Task: estimate the HSE06 result for a (001) film of Au2Ga5 (about 10 Å thick (on the ordered crystal's own axes)).
Answer: computed band gap 0.00 eV